Computed values

[transition-state theory on HSE06-D3(BJ)//r2SCAN+rVV10] amorphous Al2O3 surface with an OH density of 7.2 nm⁻², reaction MoCl5 → MoCl4* + Cl* at a full inhibitor layer of methanesulfonic acid (bound by MeSO3H + OH* → CH3SO3* + H2O; 3.6 per nm²), less one molecule per cell,, 1.11 nm² cell, gas at 10 Pa (remark: not checked against measurements; an unconfirmed saddle; one patch of a glass that a learned potential made; the slab has a lower form; with estimated vibrations): log10 of the rate constant from the adsorbed state in s⁻¹ at 400 °C = 7.9
[transition-state theory on optB88-vdW//r2SCAN+rVV10] pristine Ru(0001), reaction [C4H11O3P]* + Ru(dmbd)(CO)3 → [C4H11O3P]Ru(dmbd)(CO)2* + CO (Ru(dmbd)(CO)3 = tricarbonyl(2,3-dimethylbutadiene)ruthenium) at a full inhibitor layer of butylphosphonic acid (bound by BuPO3H2 → PC4H10O3* + ½ H2; 5.7 per nm²), 1.57 nm² cell, gas at 10 Pa (remark: not checked against measurements; from a constrained structure, not a true saddle; the reference layer relaxed to a lower form; with estimated vibrations): log10 of the rate constant from the adsorbed state in s⁻¹ at 250 °C = -56.5